Simulation summary

r²SCAN run on Ca2PdF6 (space group P42/mnm) finished: C11 = 79.5 GPa, C12 = 70.3 GPa, C13 = 64.7 GPa, C33 = 147 GPa, C44 = 21.1 GPa, C66 = 69.4 GPa
r²SCAN run on ordered Mg0.5Zn0.5Rh2Al (space group P4/mmm) finished: C11 = 330 GPa, C12 = 112 GPa, C13 = 125 GPa, C33 = 314 GPa, C44 = 109 GPa, C66 = 95.7 GPa
r²SCAN run on Zn3Rh2La2 (space group C2/m) finished: C11 = 136 GPa, C12 = 72.6 GPa, C13 = 68.2 GPa, C22 = 138 GPa, C23 = 83.4 GPa, C33 = 104 GPa
r²SCAN+rVV10 run on C24H24N4O4Si (space group P-1) finished: C24 = 1.6 GPa, C25 = 2.1 GPa, C26 = 0.2 GPa, C34 = -4.4 GPa, C35 = -2.3 GPa, C36 = -2.5 GPa
r²SCAN run on Ir4Pt (space group I4/m) finished: C16 = -33.2 GPa
r²SCAN run on HgSrAs2O7 (space group P-1) finished: C44 = 27.3 GPa, C55 = 17.9 GPa, C66 = 20.6 GPa, C14 = -1.9 GPa, C15 = -5.6 GPa, C16 = -0.6 GPa
r²SCAN run on Ti3La2O9 (space group P-1) finished: C45 = -7.9 GPa, C46 = 2.8 GPa, C56 = 6.7 GPa
r²SCAN run on ordered ScPtIn0.5Ga1.5 (space group Cm) finished: C44 = 81.9 GPa, C55 = 63.9 GPa, C66 = 42.0 GPa, C15 = 2.2 GPa, C25 = 1.8 GPa, C35 = 5.3 GPa